Computed values

Task: estimate the r2SCAN+D3(BJ) result for K<sub>3</sub>Ga<sub>3</sub>S<sub>3</sub>Te<sub>2</sub>Se in #157.
Answer: minimum optical phonon frequency ω<sub>min</sub> at the Γ point (imaginary modes negative) -125.5 cm-1

Task: estimate the vdW-DF-C09 result for LiInSeTe in #160.
Answer: ΔH<sub>f</sub> -0.70 eV/atom